Ba3LaSr4Zn2 (Amm2) | DFT (r2SCAN) | energy of formation -0.06 eV per atom
VIrGa (P-62m) | DFT (r2SCAN) | energy of formation -0.53 eV per atom
Mg4Sc3TiRh4Pt4 (P-42m) | hybrid DFT (HSE06) | energy of formation -1.08 eV per atom
HfZr5GaBi2 (Amm2) | LAK (remark: doubtful: it includes the strain energy of another functional's geometry) | energy of formation -0.40 eV per atom
HfNb2B4 (Immm) | PET-OMAD-S (machine-learned potential) | energy of formation -0.93 eV per atom
BaSrCuSi2O7 (P21) | DFT (r2SCAN) | energy of formation -2.81 eV per atom
Mg7ScRh2Ag6 (I4mm) | DFT (PBEsol) | energy of formation -0.36 eV per atom
Sc5Sb4S (I4/mmm) | PET-MAD-S 1.6 (machine-learned potential) | energy of formation -1.29 eV per atom
CaYS2 (P4/mmm) | DFT (LDA) (remark: doubtful: it includes the strain energy of another functional's geometry) | energy of formation -2.30 eV per atom
Ta3Ru4Al (P4/mmm) | hybrid DFT (HSE06) (remark: doubtful: it includes the strain energy of another functional's geometry) | energy of formation -0.69 eV per atom
cobalt monogermanide (Pnma) | PET-OMat-S (machine-learned potential) | energy of formation -0.21 eV per atom
SnCSi6 (I212121) | DFT (PBEsol) | energy of formation 0.19 eV per atom
CaMg2Al2N4 (Cm) | hybrid DFT (HSE06) | energy of formation -1.13 eV per atom
TiMo2S6 (Cm), isolated sheet, 1L | MS-PBEl (remark: doubtful: it includes the strain energy of another functional's geometry) | energy of formation -0.88 eV per atom
Ag8Si3GeS12 (P1) | SevenNet-l3i5 (machine-learned potential) | energy of formation -0.34 eV per atom
Sc5RuAl4 (P4/mmm) | optPBE-vdW (remark: doubtful: it includes the strain energy of another functional's geometry) | energy of formation -0.53 eV per atom
arsenopyrite-type FeAsTe | mBEEF (remark: doubtful: it includes the strain energy of another functional's geometry) | energy of formation -0.27 eV per atom
Rh4BiP3S4 (R3) | SCAN+rVV10 (remark: doubtful: it includes the strain energy of another functional's geometry) | energy of formation -0.72 eV per atom
YbMn2Ge2 (I4/mmm) | PET-OMat-S (machine-learned potential) | energy of formation -0.49 eV per atom
Ti3CN2 (P4/nmm) | BEEF-vdW (remark: doubtful: it includes the strain energy of another functional's geometry) | energy of formation -1.41 eV per atom
MgZn2P2 (P-3m1) | MACE-MPA-0 (machine-learned potential) | energy of formation -0.37 eV per atom
Co3PdNi6 (P21/m) | hybrid DFT (HSE06) (remark: doubtful: it includes the strain energy of another functional's geometry) | energy of formation -0.08 eV per atom
Mg3CuO4 (Pm-3m) | RPA@r²SCAN | energy of formation -2.44 eV per atom
SrLaCu2As2 (P-3m1) | r²SCAN+SOC (remark: doubtful: it includes the strain energy of another functional's geometry) | energy of formation -1.01 eV per atom